{"formula": "tetragonal AgInS2", "xc": "HISS", "remark": "without LO-TO splitting", "highest zone-center phonon frequency [cm-1]": 349}
{"formula": "hexagonal GeMn2", "sg": "P6_3/mmc", "case": "+0.5% biaxial strain in the (0001) plane", "xc": "r2SCAN", "net magnetic moment [μB/atom]": 2.16}
{"formula": "monoclinic ordered LiGeAs0.5P0.5", "sg": "Pm", "xc": "r2SCAN+D3(BJ)", "remark": "doubtful: it includes the strain energy of another functional's geometry", "energy of mixing from LiGeP and LiGeAs in the R3m structure [meV/atom]": 4.103}
{"formula": "Zn3Ag", "sg": "Cmmm", "xc": "N12", "density of states within about 0.2 eV of the Fermi level [states/eV per atom]": 0.265, "mean Fermi velocity [10⁵ m/s]": 10.71}
{"formula": "orthorhombic Al4FeRu", "sg": "Cmmm", "xc": "LDA", "volume [Å³/atom]": 12.8}
{"formula": "orthorhombic ordered Sc0.25Ga0.25Al0.5N", "sg": "Cmmm", "case": "-1% biaxial strain in the (100) plane", "xc": "PET-OMat-S (machine-learned potential)", "energy relative to the unstrained cell [meV/atom]": 3.249, "mean in-plane stress, positive in tension [GPa]": -5.384}
{"formula": "orthorhombic Cu2SeSiTe2", "sg": "Cmc2_1", "xc": "PET-OMat-S (machine-learned potential)", "bulk modulus [GPa]": 54}
{"formula": "monoclinic ordered CaIn1.5Ga0.5Te4", "sg": "Pm", "xc": "r2SCAN", "volume [Å³/atom]": 34.2}
{"formula": "tetragonal Pt3W", "sg": "P4/mmm", "xc": "PET-MAD-S 1.6 (machine-learned potential)", "formation energy [eV/atom]": -0.21}
{"formula": "tetragonal Al5Cu4Rh", "sg": "P4/mmm", "xc": "LAK", "formation energy [eV/atom]": -0.36}
{"formula": "orthorhombic ordered Hg0.75Cd0.25Se0.25Te0.75", "sg": "Pmm2", "xc": "PBEsol", "remark": "without LO-TO splitting", "highest zone-center phonon frequency [cm-1]": 160}
{"formula": "rhombohedral AsCHf2", "sg": "R3m", "xc": "r2SCAN", "remark": "doubtful: two programs disagree under PBEsol", "resistivity times mean free path, ρλ (along c) [10⁻¹⁶ Ω m²]": 23.50}
{"formula": "tetragonal AlInZn", "sg": "P4/nmm", "xc": "HSEsol+SOC", "remark": "doubtful", "density of states within about 0.4 eV of the Fermi level [states/eV per atom]": 0.289}
{"formula": "monoclinic Ag2PdPt5", "sg": "P2/m", "xc": "EAM (force field)", "volume [Å³/atom]": 15.2}
{"formula": "orthorhombic O4RhScZn", "sg": "Imma", "xc": "HSE06", "calculated smallest direct gap [eV]": 2.651}
{"formula": "Ag3Al5", "sg": "P2/m", "xc": "r2SCAN+SOC", "calculated band gap [eV]": 0.00}